First-principles data

NiFe [C2/m], (100) surface, 16.4 Å film; PBE; net magnetization: 1.66 μ_B/atom
CoNi [P-6m2], (11-20) surface, 7.3 Å film; r²SCAN; net magnetization: 1.33 μ_B/atom
RhCo [R-3m], (10-10) surface, 6.0 Å film; PBEsol; net magnetization: 1.19 μ_B/atom
MoSi2, (100) film, about 8 Å thick, with Nb for the outermost Mo; PBEsol; net magnetization: 0.05 μ_B/atom